First-principles data

transition-state theory on r2SCAN+rVV10 gives the reaction Si-CH3 + H2 → Si-H + CH4 of one molecule with one Si-CH3 bond in carbon-doped oxide (SiCOH) with two CH3 for every three Si (amorphous Si27C18O45H54 model) (attack on Si bonded to 3 O and 1 C, cleaving one 1.84 Å bond to C that carries 3 H and 1 Si, at 110°, 111° and 112° to that bond, site chosen for low TS energy) (remark: not checked against measurements; the glass is a bond-switching model; other bonds change too; no tunnelling or back reaction) a decadic logarithm of the kinetic prefactor in s⁻¹ with the zero-point vibrational term at 900 °C of 9.5.